When hexagonal InSe in No. 194 is calculated with DFT-PBE, the near-Fermi-level density of states (DOS, window half-width ≈ 0.2 eV) is 0.348 states/eV per atom, the ⟨v_F⟩ is 7.300 10⁵ m/s and the ΔE relative to I4/mcm is 33.09 meV per atom.
We ran DFT (r2SCAN) on cubic Li2Y in No. 227 and found that its near-Fermi-level density of states (DOS, window half-width ≈ 0.2 eV) is 0.847 states/eV per atom.